Computed values

r2SCAN+rVV10 run on GaCl3/hydroxylated m-ZrO2(-111), bridging OH density 4.5 nm⁻², molecular adsorbate, areal density 0.75 nm⁻² (remark: a bond of the surface opens) finished: shortest bond from adsorbate Cl to surface Zr = 2.73 Å, shortest bond from adsorbate Ga to surface O = 1.89 Å, shortest hydrogen bond (O-H···Cl, from the surface's H to the acceptor) = 2.38 Å, largest change in Ga-Cl bond length on adsorption = 0.206 Å